When C14H19BF2O3 in P-1 is calculated with r2SCAN+rVV10, the electron effective mass m_n* (density of states) is 12 m_e, the effective density of states at the conduction band edge at 300 K is 1.1e+21 cm^-3, the spacing of the two lowest CBs is 0.02 eV, the hole effective mass m_p* is 11 m_e, the DOS effective mass m*_DOS (holes) is 9.2 m_e and the effective DOS N_v (T = 300 K) is 7e+20 cm^-3. We ran r2SCAN+rVV10 on monoclinic Na₃Nd₂YTe₆ in C2/m, monoclinic and found that its electron effective mass m_n* (density of states) is 1.2 m_e, its effective density of states at the conduction band edge at 300 K is 3.3e+19 cm^-3, its spacing of the two lowest CBs is 0.26 eV, its hole effective mass m_p* is 0.59 m_e, its DOS effective mass m*_DOS (holes) is 1.1 m_e and its effective DOS N_v (T = 300 K) is 3e+19 cm^-3. When monoclinic C₂₀H₁₂B₂Br₂ in P2₁/c, monoclinic is calculated with r2SCAN+rVV10, the electron effective mass m_n* (density of states) is 9.7 m_e, the effective density of states at the conduction band edge at 300 K is 7.5e+20 cm^-3, the spacing of the two lowest CBs is 0.00 eV, the hole effective mass m_p* is 4.3 m_e, the DOS effective mass m*_DOS (holes) is 5.2 m_e and the effective DOS N_v (T = 300 K) is 3e+20 cm^-3. When monoclinic C₇H₉N in C2/c, monoclinic is calculated with r2SCAN+rVV10, the electron effective mass m_n* (density of states) is 1.9 m_e, the effective density of states at the conduction band edge at 300 K is 6.3e+19 cm^-3, the spacing of the two lowest CBs is 0.43 eV, the hole effective mass m_p* is 3.2 m_e, the DOS effective mass m*_DOS (holes) is 6.8 m_e and the effective DOS N_v (T = 300 K) is 4.5e+20 cm^-3. When rhombohedral Sr₆YSc(BO₃)₆ in R3̄, rhombohedral is calculated with r2SCAN meta-GGA, the electron effective mass m_n* (density of states) is 4.3 m_e, the effective density of states at the conduction band edge at 300 K is 2.2e+20 cm^-3, the spacing of the two lowest CBs is 0.00 eV, the hole effective mass m_p* is 8.7 m_e, the DOS effective mass m*_DOS (holes) is 16 m_e and the effective DOS N_v (T = 300 K) is 1.6e+21 cm^-3. We ran r2SCAN+U on NiWO(PO4)2 in Pnma and found that its electron effective mass m_n* (density of states) is 7.1 m_e, its effective density of states at the conduction band edge at 300 K is 4.7e+20 cm^-3, its E(next same-spin CB) − E(lowest CB) is 0.00 eV, its energy separation to the opposite-spin conduction band minimum is 0.04 eV, its hole effective mass m_p* is 5.0 m_e and its DOS effective mass m*_DOS (holes) is 4.1 m_e. We ran r2SCAN meta-GGA on trigonal KCuHgF₆ in P312, trigonal and found that its electron effective mass m_n* (density of states) is 10 m_e, its effective density of states at the conduction band edge at 300 K is 8.2e+20 cm^-3, its E(next same-spin CB) − E(lowest CB) is 0.02 eV, its energy separation to the opposite-spin conduction band minimum is 1.97 eV, its hole effective mass m_p* is 16 m_e and its DOS effective mass m*_DOS (holes) is 12 m_e. We ran r2SCAN meta-GGA on rhombohedral Th₃AsN₃ in R3̄, rhombohedral and found that its electron effective mass m_n* (density of states) is 0.41 m_e, its effective density of states at the conduction band edge at 300 K is 6.5e+18 cm^-3, its spacing of the two lowest CBs is 0.58 eV, its hole effective mass m_p* is 1.8 m_e, its DOS effective mass m*_DOS (holes) is 6.0 m_e and its effective DOS N_v (T = 300 K) is 3.7e+20 cm^-3.